First-principles data

Compound & Symmetry & Theory & Result \\
\hline
C$_{11}$H$_{12}$N$_2$OS & P-1 & r2SCAN+rVV10 & mean Bader charge (C) 0.24 e; mean Bader charge (H) 0.07 e; mean Bader charge (O) -1.22 e; mean Bader charge (N) -1.31 e; mean Bader charge (S) 0.35 e \\
C$_{12}$H$_{24}$CuN$_{10}$O$_8$ & P-1 & r2SCAN+rVV10 & mean Bader charge (Cu) 1.25 e; mean Bader charge (C) 0.35 e; mean Bader charge (O) -1.27 e; mean Bader charge (N) -0.63 e; mean Bader charge (H) 0.46 e \\
GeAs$_4$Te$_7$ & P-3m1 & r2SCAN+rVV10 & mean Bader charge (Ge) 0.41 e; mean Bader charge (As) 0.19 e; mean Bader charge (Te) -0.17 e \\
iron platinum arsenide FePtAs$_6$ & C2/m & r2SCAN & mean Bader charge (Fe) 0.28 e; mean Bader charge (Pt) -0.38 e; mean Bader charge (As) 0.02 e \\
FeRhPt$_6$ intermetallic & P4/mmm & r2SCAN & mean Bader charge (Fe) 1.03 e; mean Bader charge (Rh) 0.28 e; mean Bader charge (Pt) -0.22 e \\
Ta$_6$NbCo$_6$ intermetallic & R-3m & r2SCAN & mean Bader charge (Ta) 0.69 e; mean Bader charge (Nb) 0.53 e; mean Bader charge (Co) -0.77 e \\
Bi4TeS5 & C2/m & r2SCAN+rVV10 & mean Bader charge (Bi) 1.25 e; mean Bader charge (Te) -0.60 e; mean Bader charge (S) -0.88 e \\
rhodium indium silicide Rh$_2$InSi$_2$ & I4/mmm & r2SCAN & mean Bader charge (Rh) -1.35 e; mean Bader charge (In) 0.55 e; mean Bader charge (Si) 1.08 e \\
Ca$_4$Rh$_2$Ag intermetallic & I4/mmm & r2SCAN & mean Bader charge (Ca) 1.26 e; mean Bader charge (Rh) -1.84 e; mean Bader charge (Ag) -1.36 e \\
Sb$_3$Se$_2$ & R-3m & r2SCAN+rVV10 & mean Bader charge (Sb) 0.44 e; mean Bader charge (Se) -0.66 e \\
tantalum vanadium iodide TaVI$_6$ & P-31m & r2SCAN+U+rVV10 & mean Bader charge (Ta) 1.66 e; mean Bader charge (V) 1.22 e; mean Bader charge (I) -0.48 e \\
ordered Mg$_{0.8}$Zn$_{0.2}$Au & P4/mmm & r2SCAN & mean Bader charge (Mg) 1.62 e; mean Bader charge (Au) -1.41 e; mean Bader charge (Zn) 0.56 e \\
RhPt & Pmmn & r2SCAN & mean Bader charge (Rh) 0.16 e; mean Bader charge (Pt) -0.16 e \\
cesium strontium calcium arsenide Cs$_2$SrCaAs$_2$ & P-4m2 & r2SCAN+rVV10 & mean Bader charge (Cs) 0.68 e; mean Bader charge (Sr) 1.33 e; mean Bader charge (Ca) 1.38 e; mean Bader charge (As) -2.04 e \\
La$_4$NiAg$_3$ intermetallic & Pmm2 & r2SCAN & mean Bader charge (La) 1.23 e; mean Bader charge (Ni) -1.27 e; mean Bader charge (Ag) -1.22 e \\
strontium scandium iridium oxide Sr$_3$ScIrO$_6$ & R-3c & r2SCAN & mean Bader charge (Sr) 1.58 e; mean Bader charge (Sc) 1.99 e; mean Bader charge (Ir) 1.25 e; mean Bader charge (O) -1.33 e \\
ZrTiCu$_2$Sn$_4$ intermetallic & P4mm & r2SCAN & mean Bader charge (Zr) 1.37 e; mean Bader charge (Ti) 1.23 e; mean Bader charge (Cu) -0.35 e; mean Bader charge (Sn) -0.47 e \\
C13H10N2O3 & P-1 & r2SCAN+rVV10 & mean Bader charge (C) 0.14 e; mean Bader charge (H) 0.13 e; mean Bader charge (O) -0.74 e; mean Bader charge (N) -0.48 e \\
calcium palladium zinc germanide Ca$_2$PdZn$_4$Ge$_3$ & P-4m2 & r2SCAN & mean Bader charge (Ca) 1.41 e; mean Bader charge (Pd) -0.72 e; mean Bader charge (Zn) 0.08 e; mean Bader charge (Ge) -0.81 e \\
Ti3NbFe8 & R3m & r2SCAN & mean Bader charge (Ti) 1.30 e; mean Bader charge (Nb) 0.82 e; mean Bader charge (Fe) -0.59 e \\
NbO2F & Imma & r2SCAN & mean Bader charge (Nb) 2.98 e; mean Bader charge (O) -1.12 e; mean Bader charge (F) -0.73 e \\
La$_4$GeAs$_2$Se & P2/m & r2SCAN+rVV10 & mean Bader charge (La) 1.62 e; mean Bader charge (Ge) -1.74 e; mean Bader charge (As) -1.69 e; mean Bader charge (Se) -1.38 e \\
MgHf2Rh4Zn & R-3m & r2SCAN & mean Bader charge (Mg) 1.59 e; mean Bader charge (Hf) 1.70 e; mean Bader charge (Rh) -1.31 e; mean Bader charge (Zn) 0.25 e \\
rubidium yttrium neptunium telluride Rb$_2$YNpTe$_4$ & P2/m & r2SCAN+rVV10 & mean Bader charge (Rb) 0.78 e; mean Bader charge (Y) 1.89 e; mean Bader charge (Np) 1.69 e; mean Bader charge (Te) -1.28 e \\